Calculated properties

At the DFT-LDA level, germanium disulfide [Ibam] (remark: without LO-TO splitting) shows a highest-frequency Γ mode without LO–TO splitting of 446 cm⁻¹.
According to r²SCAN, Ni2B [P63/mmc] (on the lattice of Pt2B) (remark: without LO-TO splitting) has a highest-frequency Γ mode without LO–TO splitting of 443 cm⁻¹.
According to PET-OMat-S (machine-learned potential), Cd3GeN [Pm-3m] (remark: without LO-TO splitting) has a highest-frequency Γ mode without LO–TO splitting of 342 cm⁻¹.
At the r²SCAN level, CuAlSnSe4 [I-4] (-2% isotropic strain within the (001) plane) (remark: without LO-TO splitting) shows a highest-frequency Γ mode without LO–TO splitting of 360 cm⁻¹.
According to GGA-PBEsol, Ag2ZnZrTe4 [I-4] (remark: without LO-TO splitting) has a highest-frequency Γ mode without LO–TO splitting of 219 cm⁻¹.
At the rVV10 level, InGaSe2 [P3m1] (pressure: 0.5 GPa) (remark: without LO-TO splitting) shows a highest-frequency Γ mode without LO–TO splitting of 252 cm⁻¹.
According to r²SCAN, LuAu2GaS4 [I-4] (remark: without LO-TO splitting) has a highest-frequency Γ mode without LO–TO splitting of 345 cm⁻¹.
According to SevenNet-l3i5 (machine-learned potential), Cd4BeS5 [I-4m2] (remark: without LO-TO splitting) has a highest-frequency Γ mode without LO–TO splitting of 528 cm⁻¹.